When SrPd5As3 (space group Cmcm) is calculated with r2SCAN, the interband ε2 at 3 eV is 8.5 and the interband ε2 at 5 eV is 6.2.
When Sr6MgAl (space group I4/mmm) is calculated with r2SCAN, the calculated E_gap is 0.00 eV.